First-principles data

Crystal	Space group	Case	Functional	Result
A15 Ti3Ir	Pm-3n, #223	Mg atom occupying an Ir lattice site, site fraction 1/8	hybrid DFT (HSE06)	electronic DOS in a window of about ±0.4 eV centered on the Fermi energy 0.896 states/eV per atom
tetragonal ZrMoAl6	P4/mmm, #123	Y atom occupying a Zr lattice site, site fraction 1/4	DFT (PBEsol)	electronic DOS in a window of about ±0.4 eV centered on the Fermi energy 0.410 states/eV per atom
rhombohedral La6RuIr2Rh	R3, #146	Hf atom occupying a La lattice site (site 2 of 2), site fraction 1/18	HISS	electronic DOS in a window of about ±0.4 eV centered on the Fermi energy 0.460 states/eV per atom
monoclinic Ti4Nb2CN5	C2/m, #12	-	DFT (PBEsol)	electronic DOS in a window of about ±0.4 eV centered on the Fermi energy 0.396 states/eV per atom; isotropic shear modulus μ (Hill approximation) 193.4 GPa; E_Hill 479.2 GPa; Poisson's ratio from the Hill-averaged bulk and shear moduli 0.239; longitudinal acoustic velocity (polycrystalline average) 9.330 km s⁻¹; polycrystalline shear wave velocity 5.464 km s⁻¹
tetragonal Sr2TaO4	I4/mmm, #139	-	hybrid DFT (HSE06)	electronic DOS in a window of about ±0.4 eV centered on the Fermi energy 0.284 states/eV per atom
tetragonal La2Pd3InSn4	P-4m2, #115	neutral Sn monovacancy (site 2 of 3), 30-atom simulation cell	AM05	electronic DOS in a window of about ±0.4 eV centered on the Fermi energy 0.470 states/eV per atom
cubic Sc2RuNi	Fm-3m, #225	Zr atom occupying a Sc lattice site, site fraction 1/16	DFT (r2SCAN)	electronic DOS in a window of about ±0.4 eV centered on the Fermi energy 0.447 states/eV per atom
orthorhombic HfMoS2TeSe	Imm2, #44	-	DFT (r2SCAN)	electronic DOS in a window of about ±0.4 eV centered on the Fermi energy 0.537 states/eV per atom; ΔH_mix relative to Hf2S2TeSe (Imm2) and Mo2S2TeSe (Imm2) 102.4 meV per atom
InGa3AsSb3	Cm	neutral Sb vacancy (next to 5 Ga and 2 Sb), 32-atom cell	mBEEF	electronic DOS in a window of about ±0.4 eV centered on the Fermi energy 0.390 states/eV per atom
SrMgCu2Ga2	C2/m	Zn substituting for Mg, 1 in 4	DFT (r2SCAN)	electronic DOS in a window of about ±0.4 eV centered on the Fermi energy 0.354 states/eV per atom
hexagonal ScPd6Sn2	P-62m, #189	-	v2-sregTM	electronic DOS in a window of about ±0.4 eV centered on the Fermi energy 0.312 states/eV per atom
cubic Ni7Zn	Fm-3m, #225	neutral O interstitial, 32-atom simulation cell	vdW-DF2	electronic DOS in a window of about ±0.4 eV centered on the Fermi energy 1.295 states/eV per atom; spin polarization around the Fermi energy -34.27 %; highest spin magnetic moment among all atomic sites 0.461 μB
rhombohedral perovskite LaCuO3	-	In atom occupying a Cu lattice site, site fraction 1/8	DFT (LDA)	electronic DOS in a window of about ±0.4 eV centered on the Fermi energy 0.272 states/eV per atom
gersdorffite-P213 (NiAsS)	-	neutral S-on-As antisite, 24-atom simulation cell	v2-sregTM	electronic DOS in a window of about ±0.4 eV centered on the Fermi energy 0.536 states/eV per atom
orthorhombic La5Ir2Sn	Fmmm, #69	Al atom occupying a Sn lattice site, site fraction 1/4	hybrid DFT (HSE06)	electronic DOS in a window of about ±0.4 eV centered on the Fermi energy 0.800 states/eV per atom
hexagonal Ni6HfGe4	P-6m2, #187	neutral Ni monovacancy (11-fold site), 33-atom simulation cell	DFT (r2SCAN)	electronic DOS in a window of about ±0.4 eV centered on the Fermi energy 0.493 states/eV per atom